DFT results

ordered GeSe₀.₇₅S₀.₂₅ (space group P1̄, no. 2), Ge-site Mn, ordered alloy, 2i site with mixed 1 S / 2 Se coordination, mean neighbour distance 2.53 Å, growth regime giving the lowest formation energy, Mn and Ge chemical potentials of -1.8 and 0 eV referenced to the elemental phases by r2SCAN+rVV10 with HSE06 band edges (remark: the defect may not keep this charge in a larger cell; not checked against measurements) => formation energy with Fermi level at valence band top (charge +1) 0.98 eV, formation energy with Fermi level at valence band top (charge -1) 2.40 eV
zeta-Nb₂O₅, Nb-site Pt, best-case growth conditions for incorporation, μ_Pt = 0 eV and μ_Nb = -7.36 eV with the elemental standard states as zero by r2SCAN with HSE06 band edges (remark: the defect may not keep this charge in a larger cell; not checked against measurements) => formation energy with Fermi level at valence band top (charge +3) -0.07 eV